DFT results

* orthorhombic SrPbO2 in Pmc2_1, No. 26: SevenNet-l3i5 (machine-learned potential) (remark: doubtful: it includes the strain energy of another functional's geometry) energy of mixing from PbO and SrO in the Pbcm structure 20.57 meV/atom
* monoclinic SrPb3O4 in Pm, No. 6: r2SCAN+rVV10 (remark: doubtful: the cell and its end members may not have kept one structure) energy of mixing from PbO and SrO in the Pbcm structure 21.98 meV/atom
* orthorhombic Sr3PbO4 in Amm2, No. 38: rVV10 (remark: doubtful: the cell and its end members may not have kept one structure) energy of mixing from PbO and SrO in the Pbcm structure -5.694 meV/atom